Computed values

With DFT-r2SCAN, we obtain for In2O3 (Ia-3) with F on 1.04% of the O sites (4.8×10²⁰ cm⁻³) (periodic array of neutral dopants, at the undoped r2SCAN lattice, no spin-orbit coupling) (remark: not checked against measurements) a height of the Fermi level above the conduction band bottom for rigid-band doping of the pure crystal to the same free-electron density of 0.845 eV and a DOS(E_F) of the pristine host under equivalent rigid-band electron doping of 1.1e+21 per eV per cm³.